First-principles data

Formula	Symmetry	Functional	Result	experiment
MgPdBr6	#34	r²SCAN+rVV10	density 4.85 g/cm³; cohesive energy 2.65 eV/atom	-
BaTiFeAs2	Cmme	r2SCAN	density 5.75 g/cm³; cohesive energy 4.33 eV/atom; states at Fermi level 0.312 per eV per atom	-
Ce2U5O13	C2	r²SCAN+U	density 9.41 g/cm³; energy above competing phases 39 meV/atom	-
LiAsSe2	#8	PBEsol	density 4.84 g/cm³	-
RbTl4S3	#97	PBEsol	density 7.00 g/cm³	-
PrLuO3	#62	r2SCAN	density 8.37 g/cm³; energy above competing phases -2 meV/atom	-
Li2ZnSiS4	#82	r2SCAN	density 2.53 g/cm³; energy above competing phases -24 meV/atom; cohesive energy 3.81 eV/atom	-
Na2Mo6O17	#71	r2SCAN	density 4.80 g/cm³; energy above competing phases 50 meV/atom; cohesive energy 5.48 eV/atom; states at Fermi level 0.18 per eV per atom	-
KNaS	#62	r²SCAN+rVV10	density 2.13 g/cm³; energy above competing phases -39 meV/atom; cohesive energy 3.02 eV/atom	-
Na2LiAs	#194	r²SCAN+rVV10	density 2.50 g/cm³; energy above competing phases -4 meV/atom; cohesive energy 2.38 eV/atom	-
Os2SbAsTe2	#2	r2SCAN	density 10.75 g/cm³; cohesive energy 4.55 eV/atom	-
NiFeO(PO4)	#15	r²SCAN+U	density 4.29 g/cm³	-
Li2Mg	#139	r2SCAN	density 1.04 g/cm³; energy above competing phases 2 meV/atom; cohesive energy 1.66 eV/atom; states at Fermi level 0.47 per eV per atom	-
RuGa2	#139	r2SCAN	density 9.53 g/cm³; energy above competing phases 76 meV/atom; cohesive energy 4.35 eV/atom; states at Fermi level 0.11 per eV per atom	-
MnV2O5	Cmcm	r²SCAN+U	density 4.30 g/cm³	-
Ir2MnAl	#221	r2SCAN	density 14.10 g/cm³; energy above competing phases 26 meV/atom; cohesive energy 6.01 eV/atom; states at Fermi level 0.41 per eV per atom	-
RbOH	#36	r²SCAN+D3	density 3.70 g/cm³; energy above competing phases -196 meV/atom	RbOH (P21/m): density = 3.203 g/cm³ (284 K)
TmTe3	Cmcm	PBE	density 7.32 g/cm³; energy above competing phases 4 meV/atom; states at Fermi level 0.262 per eV per atom	-
KSrBi	#62	r²SCAN+rVV10	density 4.53 g/cm³; energy above competing phases -38 meV/atom; cohesive energy 2.69 eV/atom	-
zavaritskite (BiOF)	-	r²SCAN+rVV10	density 9.45 g/cm³; cohesive energy 4.11 eV/atom	density = 9.21 g/cm³ (zavaritskite, calculated from X-ray cell)
NaTcCl6	R-3	r²SCAN+rVV10	density 2.93 g/cm³; energy above competing phases 53 meV/atom; cohesive energy 3.14 eV/atom; states at Fermi level 0.42 per eV per atom	-
Mn6PdAu2	I4/mmm	r2SCAN	density 9.98 g/cm³; energy above competing phases 12 meV/atom; cohesive energy 3.71 eV/atom; states at Fermi level 0.51 per eV per atom	-
Sc4Ru7As6	#229	r2SCAN	density 8.35 g/cm³; energy above competing phases -30 meV/atom; cohesive energy 5.42 eV/atom; states at Fermi level 0.57 per eV per atom	-
BaWON2	Cmc21	r2SCAN	density 7.57 g/cm³; cohesive energy 6.03 eV/atom	-
Co2B2O5	#5	r²SCAN+U	density 3.01 g/cm³; energy above competing phases 138 meV/atom	-
LaNi4Pd	Cmmm	PBE	density 8.70 g/cm³; energy above competing phases 9 meV/atom; cohesive energy 4.85 eV/atom; states at Fermi level 0.98 per eV per atom	-
Hf5Nb3Te4	P4mm	r²SCAN+rVV10	density 9.92 g/cm³; energy above competing phases 35 meV/atom; cohesive energy 5.86 eV/atom; states at Fermi level 0.74 per eV per atom	-
tetragonal SrMoO4	-	r2SCAN	density 4.69 g/cm³; energy above competing phases -256 meV/atom; cohesive energy 5.90 eV/atom	density = 4.701 g/cm³ (tetragonal, 298 K)
FeOCl-type HfNBr	-	PBE	density 6.21 g/cm³; energy above competing phases -143 meV/atom; cohesive energy 6.01 eV/atom	-
CoFe2O2F4	#136	r²SCAN+U	density 4.60 g/cm³; energy above competing phases 42 meV/atom	-
TmNi2Sn	#194	r2SCAN	density 9.99 g/cm³; energy above competing phases 35 meV/atom; states at Fermi level 0.62 per eV per atom	-
ZrCoSn	#189	r2SCAN	density 8.44 g/cm³; energy above competing phases 20 meV/atom; cohesive energy 5.00 eV/atom; states at Fermi level 0.22 per eV per atom	-